First-principles data

PBEsol+DMFT predicts that TiHg (space group Pmma) has a maximum long-time d-shell magnetic moment in the paramagnetic phase of 0.728 Bohr magnetons, a largest unscreened (instantaneous) d-shell local moment of 1.847 Bohr magnetons and a quasiparticle mass renormalization of 1.800.

PBEsol+DMFT gives triclinic Mn2As3P5 (space group P1) a maximum long-time d-shell magnetic moment in the paramagnetic phase of 0.107 Bohr magnetons, a largest unscreened (instantaneous) d-shell local moment of 1.724 Bohr magnetons and a quasiparticle mass renormalization of 1.238.